| formula | method | remark | segregation energy relative to the most stable site in bulk Ru (negative = favourable) [eV] |
|---|---|---|---|
| O migration along the hcp Ru (112̄3)[11̄00] symmetric tilt GB | RPBE | the same calculation in r2SCAN missed its lab check | -1.60 |